With r²SCAN, we obtain for rhombohedral Sc4Ti3ReN8 (R-3m) a calculated band gap of 0.00 eV.
Calculations on rhombohedral KPbBiTeO6 (R-3) with HSE06 yield a calculated band gap of 3.97 eV.
With DD-RSH-CAM with spin-orbit coupling, we obtain for orthorhombic Ba2CdAs2 (Cmc2_1) a calculated band gap of 1.11 eV.
With HSE06, we obtain for monoclinic HfB4O8 (C2/c) a calculated band gap of 5.69 eV.
With r²SCAN+rVV10, we obtain for hexagonal Na4Mo3As3H (P6_3/m) a calculated band gap of 0.06 eV.
With r²SCAN+rVV10, we obtain for rhombohedral KW3Te3 (R-3) a calculated band gap of 0.00 eV.
Calculations on rhombohedral Ca2CuGa3P4 (R3m) with r²SCAN yield a calculated band gap of 0.29 eV.
Calculations on Na4BeGaGe4O12(OH) (P1) with HSE06 yield a calculated band gap of 4.89 eV.
Calculations on Na2Ba7Si2S7 (P21/m) with r²SCANh yield a calculated band gap of 2.12 eV.
Calculations on trigonal CoNiGa2Ge (P3m1) with PBEsol yield a calculated band gap of 0.00 eV.
Calculations on Mo2S7 (P3m1) with DD-r²SCANH with spin-orbit coupling yield a calculated band gap of 1.46 eV.
Calculations on orthorhombic In3AlAs4 (Amm2) with HSE06 yield a calculated band gap of 0.84 eV.
With r²SCAN+rVV10, we obtain for orthorhombic Cs2TeSe2 (Cmc2_1) a calculated band gap of 1.12 eV.
With HSE06, we obtain for trigonal Mg5V4O9 (P-31m) a calculated band gap of 2.88 eV.
With QSGW, we obtain for trigonal Cd4Ta2O9 (P-3c1) a calculated band gap of 5.35 eV.
With HSE06, we obtain for tetragonal Ba2Sr2ZnSc2HfO8Te2 (I-4m2) a calculated band gap of 3.06 eV.
Calculations on rhombohedral Bi8Mo7Se12S14 (R3) with G0W0 with spin-orbit coupling yield a calculated band gap of 0.32 eV.
In the lab, GeS (orthorhombic, Pnma) shows a band gap of 1.8 eV. Calculations on GeS (I41/acd) with HSE06 yield a calculated band gap of 1.62 eV.
With r²SCAN, we obtain for orthorhombic Hf3TaC4 (Cmmm) a calculated band gap of 0.00 eV.
Calculations on hexagonal Nb3C2As (P6_3/mmc) with r²SCAN yield a calculated band gap of 0.00 eV.
Calculations on UTaC2 (R-3m) with r²SCAN yield a calculated band gap of 0.00 eV.
With HSE06, we obtain for orthorhombic LiSr4AgAs2Se2 (Pmmn) a calculated band gap of 1.48 eV.
Calculations on cubic CaO2 (Pa-3) with HSE06 yield a calculated band gap of 5.83 eV.
With r²SCANh, we obtain for triclinic Ag2MoO5 (P-1) a calculated band gap of 0.75 eV.
When TlS2 (phase not stated) is measured, the band gap is 1.4 eV. Calculations on tetragonal TlS2 (I4/mcm) with r²SCAN+rVV10 yield a calculated band gap of 0.00 eV.
With r²SCAN+rVV10, we obtain for nitronium nitrate (N2O5) (P63/mmc) a calculated band gap of 1.64 eV.
With r²SCANh, we obtain for triclinic BiCu15CdZn8Ge7S32 (P1) a calculated band gap of 1.41 eV.
With HSE06, we obtain for triclinic BaBeSiO2F4 (P-1) a calculated band gap of 7.58 eV.
With r²SCAN+rVV10, we obtain for trigonal AgGaP2S6 (P-31c) a calculated band gap of 1.28 eV.
With r²SCAN, we obtain for NaLaTi2O6 (Pmc21) a calculated band gap of 2.77 eV.
With HSE06, we obtain for monoclinic Ca2Ag2InV3O12 (Cc) a calculated band gap of 3.76 eV.
With HSE06, we obtain for monoclinic UO2(SO4) (C2/m) a calculated band gap of 4.75 eV.